Simulation summary

formula  symmetry  case  method  remark  result  experiment
Sn2Ge3Se2TeS2  Cm, #8  -  DFT (PBEsol)  -  average volume per atom 23.8 Å³/atom  -
Zn5Cu4  I4/mmm  on the lattice of Au5Cu4  DFT (r2SCAN)  -  mean NN distance 2.671 Å; Zn-site bond length averaged over the 12 nearest neighbours 2.791 Å  -
L12 MnNi3  Pm-3m  -2% uniaxial strain along [110]  PET-OMat-S (machine-learned potential)  -  lowest zone-centre optic mode frequency (negative when imaginary) 210.0 cm-1  -
HfSi  Cmcm, #63  -  RPA@r²SCAN  -  formation energy per atom -0.74 eV/atom  HfSi (Pnma): formation enthalpy -34 kcal/mol (298 K, listed as formation energy)
Lu2TiO5  C2/c, #15  -  DFT (r2SCAN)  without LO-TO splitting  maximum zone-center phonon frequency (no LO-TO splitting) 719 cm-1  -
CaEuPdPtGe6  Amm2, #38  -  DFT (r2SCAN)  -  enthalpy of mixing ΔH_mix from the Amm2 end members Eu2PdPtGe6 and Ca2PdPtGe6 -0.533 meV atom⁻¹; ν_H 0.350; isotropic aggregate V_P 4.072 km s⁻¹; isotropic aggregate V_S 1.954 km s⁻¹; θ_D from elastic constants 241.1 K  -
VPb2Br6  C2/m, #12  -  LDA+U  -  magnetization M 0.33 μ_B/atom  -
Rh2Cu3  R-3m  +1.5% biaxial strain in the (0001) plane  DFT (r2SCAN)  -  electronic density of states near the Fermi level (within about 0.2 eV) 0.882 states/eV per atom; total energy per atom referenced to zero strain 6.767 meV atom⁻¹; mean in-plane normal stress in the tension-positive convention 5.362 GPa  -
PtPd2Cu  P4/mmm, #123  -  DFT (PBEsol)  -  average volume per atom 13.9 Å³/atom  -
ScZrN2  C2/m, #12  -  DFT (r2SCAN)  -  electronic density of states near the Fermi level (within about 0.4 eV) 0.220 states/eV per atom  -
FeCo5  P-62m, #189  -  HISS  doubtful: the cell isn't fully relaxed  electronic density of states near the Fermi level (within about 0.4 eV) 0.198 states/eV per atom; spin polarization near E_F 11.07 %; largest local magnetic moment (spin contribution) 3.340 Bohr magnetons; enthalpy of mixing ΔH_mix with respect to pure P63/mmc cobalt and P63/mmc iron -556.7 meV atom⁻¹  -
ScPtLi2  P4/mmm  at 10 GPa  DFT (PBEsol)  -  electronic density of states near the Fermi level (within about 0.2 eV) 0.553 states/eV per atom; average Fermi velocity 4.346 10⁵ m/s  -